Formula & Symmetry & Case & Functional & Remark & Result \\
\hline
MgCd2Se3 & P-3m1 & (10-10) surface, 6.8 Å film & r2SCAN meta-GGA & - & theoretical minimum direct band gap 1.175 eV \\
Ga$_4$Se$_3$S & Pmc2$_1$, orthorhombic & - & r2SCAN+D4 & - & theoretical minimum direct band gap 1.567 eV \\
CoAsS & Pca2$_1$, orthorhombic & - & HSEsol & - & theoretical minimum direct band gap 2.149 eV \\
(100)-oriented LaAgO surface & P4/nmm, tetragonal & slab thickness = 8.0 Å & GGA-PBEsol & - & theoretical minimum direct band gap 0.248 eV \\
(110)-oriented chalcopyrite CdSnSb$_2$ surface & - & slab thickness = 18.4 Å & GGA-PBEsol & doubtful: the gap is so narrow that the bands may be crossed or inverted & theoretical minimum direct band gap 0.269 eV \\
(100)-oriented Na$_3$GaI$_4$ surface & I4/mmm, tetragonal & slab thickness = 12.8 Å & HSE06 hybrid DFT & - & theoretical minimum direct band gap 3.271 eV \\
CaHfS3 & Pnma & (100) surface, 10.4 Å film & GGA-PBEsol & - & theoretical minimum direct band gap 1.698 eV \\
Tl$_2$ZrSe$_3$ & P2$_1$/m, monoclinic & - & HSE06 hybrid DFT & - & theoretical minimum direct band gap 1.129 eV \\
(11-20)-oriented Ga$_4$AlP$_3$As$_2$ surface & R3m, rhombohedral & slab thickness = 7.8 Å & HISS+SOC & - & theoretical minimum direct band gap 2.495 eV \\
CaAgF$_3$ & R3c, rhombohedral & - & HISS & - & theoretical minimum direct band gap 5.381 eV \\
TlGeF$_2$Br & P2$_1$/m, monoclinic & 2D sheet, 2-layer-thick film & DFT-LDA & doubtful: the cell may not be fully relaxed & theoretical minimum direct band gap 2.416 eV \\
La$_2$ZnPtO$_6$ & P2$_1$/c, monoclinic & - & HISS & - & theoretical minimum direct band gap 4.276 eV; harmonic average of the effective mass of holes over crystal directions 1.854 m_e \\